Computed values

gas-phase ion-pair formation e⁻ + MoO2Cl2(OMe2) → MoO2Cl2⁻ + Me2O⁺ + e⁻
functional: r2SCAN-D4//ωB97X-D3(BJ)
remark: not checked against measurements
minimum energy thermochemically required for the reaction at 0 K: 7.50 eV